First-principles data

Calculations on a Ni dopant on a Mg site in MgO (magnesia) (charge +1, spin 1/2, about D4h symmetry, nucleus: Ni with 6 O at 1.94 to 2.13 Å, part of the defect and with the most spin) with r2SCAN on HSE06 geometries (remark: transition-metal guests' couplings missed their lab check; the orbital term is left out, and may be large) yield an axial nickel-61 hyperfine coupling constant b (convention A∥ = a + 2b) of -64.2 MHz.
With HSE06, we obtain for a Ni dopant on an Y site in cubic yttrium(III) oxide (charge -2, spin 1/2, on the Y site with 6 O at a mean 2.28 Å, about C1 symmetry, nucleus: Ni with 3 O at 2.01 to 2.06 Å, part of the defect and with the most spin) (remark: transition-metal guests' couplings missed their lab check; the orbital term is left out, and may be large) an axial nickel-61 hyperfine coupling constant b (convention A∥ = a + 2b) of 73.5 MHz.
With HSE06, we obtain for Ni on Si's site in 3C-SiC in F-43m (3C polytype, charge -1, spin 3/2, about Td symmetry, nucleus: Ni with 4 C at 1.98 Å, part of the defect and with the most spin) (remark: transition-metal guests' couplings missed their lab check; the orbital term is left out, and may be large) an axial nickel-61 hyperfine coupling constant b (convention A∥ = a + 2b) of 0.00 MHz.
With DD-PBE0 on HSE06 geometries, we obtain for Ni on Sn's site in rutile SnO2 in P42/mnm (charge -2, spin 1, about D2h symmetry, nucleus: Ni with 6 O at 2.08 to 2.09 Å, part of the defect and with the most spin) (remark: transition-metal guests' couplings missed their lab check; the orbital term is left out, and may be large) an axial nickel-61 hyperfine coupling constant b (convention A∥ = a + 2b) of -3.80 MHz.